Calculated properties

r²SCAN+SOC gives Mg$_2$Zn$_2$SeTe$_3$ (P$\bar{4}$m2) a mean atomic volume of 29.5 Å³ per atom. revTPSS predicts that NiP$_2$ (Pnnm) has an electronic DOS in a window of about ±0.2 eV centered on the Fermi energy of 0.258 states/eV per atom. r2SCAN predicts that wurtsalt ZnZrN$_2$ (P3m1) (+3% (0001) biaxial strain, out-of-plane dimension fixed) has a computed energy gap of 2.47 eV. HSE06 gives YHf2N3 (P-3m1) (+2% uniaxial strain along [0001]) a computed energy gap of 0.00 eV.